Task: estimate the r2SCAN on HSE06 geometries result for an oxygen vacancy neighboring an oxygen vacancy (VO–VO) in monoclinic hafnium oxide (charge +1, spin 1/2, on the O site with 4 Hf at a mean 2.20 Å and the O site with 3 Hf at a mean 2.08 Å, about C1 symmetry).
Answer: N↑ − N↓ summed over all Hf atoms 0.71 electrons and N↑ − N↓ summed over all O atoms 0.29 electrons